Calculations on Ge on Si's site near the interface of HfO2/SiO2 on Si(001) (1.2 Å into the amorphous SiO2 from interface 2, the first interface of SiO2 with HfO2, at a site bonded to 4 O) with HSE (remark: one site in one model; one charge is only metastable; includes a wider rearrangement of the stack; this method missed its lab check) yield a transition level above valence band of Si (-1/-2) of -0.02 eV, a transition level below conduction band of Si (-1/-2) of 1.14 eV, a transition level above valence band of amorphous SiO2 (-1/-2) of 3.58 eV, a transition level below conduction band of amorphous SiO2 (-1/-2) of 3.89 eV, a transition level above valence band of amorphous HfO2 (-1/-2) of 3.18 eV and a transition level below conduction band of amorphous HfO2 (-1/-2) of 2.37 eV.
Calculations on interstitial H near the SiO2/Si(001) interface with 1.5% in-plane biaxial tension (host a-SiO2, depth from interface 1: 1.2 Å, bonded neighbors: 1 Si at q = +1, 1 H at q = -1) with TASK (remark: one site in one model; one charge is only metastable; its rebonding leaves an atom further out short of a bond; the defect moves or rebonds away from this site; the H stays a proton, with its electrons on the stack's own atoms; not converged with the cell's size; its depth differs with its charge; the same calculation in HSE06 missed its lab check) yield a transition level above valence band of Si (0/-1) of -0.22 eV.
Calculations on near-interface N_Si in the Si3N4/Si(001) system (2.1 Å on the silicon side of interface no. 1) with r²SCAN (remark: one site in one model; includes a wider rearrangement of the stack; the same calculation in HSE06 missed its lab check) yield a transition level above valence band of Si (+1/0) of 0.29 eV and a transition level above valence band of Si (0/-1) of 0.68 eV.
Calculations on near-interface O interstitial in HfO2/Si(001) (0.6 Å from interface 2 into the Si, lower (001) Si face in contact with HfO2, 2×Si bonds for Q = +2, 2×Si bonds for Q = 0) with HSE (remark: one site in one model; a metastable level; this method missed its lab check) yield a transition level above valence band of Si (+2/+1) of 1.07 eV, a transition level below conduction band of Si (+2/+1) of 0.05 eV, a transition level above valence band of amorphous HfO2 (+2/+1) of 3.93 eV and a transition level below conduction band of amorphous HfO2 (+2/+1) of 1.62 eV.